Compound; Symmetry; System; Method; Remark; Result
HLiO3PTl; C2; Cl replacing O, Wyckoff site 4c, atomic coordinates 0.15, 0.56, 0.59; HSE06; -; "(+/−) charge transition level above the VBM 3.35 eV; (+/−) charge transition level below the CBM 1.78 eV"
c-BN; -; Be replacing B, under the most favorable growth conditions for the defect; r²SCAN with HSE06 band edges; further charges may be stable; formation energy for EF in the middle of the band gap 0.26 eV
CoCuF6; P-1; -; r²SCAN+U; -; "Cu–F nearest-neighbor distance 1.88 angstrom; Co–F nearest-neighbor distance 1.89 angstrom"
Fe0.5Sn0.5Pt3; Pm-3m; random alloy; r2SCAN; -; "average nearest-neighbor distance d(Fe–Pt) 2.77 angstrom; average nearest-neighbor distance d(Sn–Pt) 2.83 angstrom"
inverse spinel Mg2SnO4; Imma; Li on Mg's site, site 4e at 0 0.25 0.64; HSE06; further charges may be stable; "(0/−) charge transition level above the VBM 0.98 eV; (0/−) charge transition level below the CBM 3.50 eV"
BeMgS2; I-42d; Li replacing Mg, under the most favorable growth conditions for the defect; r²SCAN with HSE06 band edges; -; formation energy for EF in the middle of the band gap -0.14 eV
S8Sn3Te; R-3m; -; r²SCAN+rVV10; -; "calculated Eg (monolayer) 0.97 eV; calculated minimum direct band gap of the monolayer 1.50 eV; calculated monolayer bandgap with SOC 0.97 eV"
Al0.633Mn0.367As; F-43m; random mixed crystal; r2SCAN; -; "energy of mixing 38.1 meV atom⁻¹; regular solution parameter Ω 0.329 eV per shared site; net spin magnetic moment per atom 0.73 Bohr magnetons per atom; density 4.03 g/cc; excess volume over the linear Vegard interpolation between end members 0.1 %"
wurtzite-stannite CdCu2GeSe4; -; Al replacing Ge; HSE06; -; "(0/−) charge transition level above the VBM 0.05 eV; (0/−) charge transition level below the CBM 0.89 eV"
(101) Co2InY surface; Pmma; terminated by Y over Co; r2SCAN; -; WF 3.09 eV
Cl3NbSe; P2/c; Br replacing Cl, 4g site at (0.36, 0.29, 0.07), under growth conditions most favorable to the defect; r²SCAN+rVV10 with HSE06 band edges; -; formation energy for EF in the middle of the band gap 0.41 eV
(101) EuRu2Si2 surface; I4/mmm; terminated by half a plane of Eu over Ru; r2SCAN; -; isotropic part of the surface stress tensor (positive for tension) 1.6 N/m
K2Zn2Si8O19; C2; (20-1) surface, ending in O over Zn and O, from the bulk band edges; HSE06; -; conduction band minimum below the vacuum level 2.61 eV
(100) CoO6Y3 surface; Cmc21; terminated by half a plane of O over Y, half a plane of O and YCoO2; r²SCAN+U; -; shift of the outer O atoms toward the vacuum, relative to the slab midplane -0.89 angstrom
(111) antiperovskite AlCLa3 surface; -; terminated by half a plane of C over La3Al; r2SCAN; -; shift of the outer C atoms toward the vacuum, relative to the slab midplane -2.76 angstrom
MgCuAs; P4/nmm; Li on Mg's site; r²SCAN with HSE06 band edges; Its formation energy is below zero at every Fermi level, so either the crystal takes up this defect in bulk, or a competing phase that would limit it isn't listed; "(0/−) charge transition level above the VBM 0.01 eV; (0/−) charge transition level below the CBM 0.22 eV"